With PBEsol, we obtain for high-temperature hexagonal BaAl2O4 (-2.4% (0001) biaxial strain) (remark: doubtful) a harmonic average of the effective mass of holes over crystal directions of 1.539 m₀. Calculations on CaNbVO6 (P-1, triclinic) (67% unlike-species pairs, P-1 ordering) with PBEsol (remark: doubtful: it relaxed to a cell whose proportions differ from the given one's by over 8%) yield an absorption edge at α = 10 μm⁻¹ of 3.039 eV, a reflectance R at λ = 589 nm of 17.10 %, an optical constant n at 589 nm of 2.410, an Im(ñ) at 589 nm of 0.000, an optical constant n at 193 nm of 1.980 and an Im(ñ) at 193 nm of 1.101. With RPA@PBEsol, we obtain for SnFe3 (Pm-3m) (remark: doubtful: it includes the strain energy of another functional's geometry) an E_f of 0.0 eV/atom. Calculations on SrYAgSe3 (Cmcm, orthorhombic) (+0.5% (100) biaxial strain) with PBEsol yield a theoretical band gap of 1.2 eV.